DFT results

r2SCAN+rVV10 predicts that MoO2Br2 adsorbed on a full inhibitor layer of acetic acid (bound by AcOH → C2H3O* + O* + ½ H2; 3.9 per nm²) on clean (110) surface of molybdenum (A = 1.54 nm² per cell) (remark: not checked against measurements) has a molecular adsorption energy (negative if bound) of -2.16 eV.

HSE06-D3(BJ)//r2SCAN+rVV10 predicts that bis(ethylcyclopentadienyl)ruthenium adsorbed on a full inhibitor layer of hexamethyldisilazane (bound by SiMe3(NHSiMe3) + H* → SiC3H9* + SiC3H11N; 0.7 per nm²) on methylated amorphous SiO$_{2}$ with 2.8 Si-CH$_{3}$/nm² and 1.4 OH/nm² (model of SiOCH) (A = 1.45 nm² per cell) (remark: not checked against measurements; one patch of a glass that a learned potential made; the slab may have a lower form) has a molecular adsorption energy (negative if bound) of -0.84 eV.